Computed values

| Crystal | Symmetry | Case | Method | Volume [Å³/atom] |
|---|---|---|---|---|
| Cu2NF | #115 | - | DFT (LDA) | 11 |
| ReVS2Te2 | #187 | (0001) in-plane biaxial strain of -0.75% | rev-vdW-DF2 | 20 |
| GaBiN2 | #156 | - | DFT (LDA) | 15 |
| AlGa3N4 | #215 | uniaxial [111] strain of -1% | rSCAN | 11 |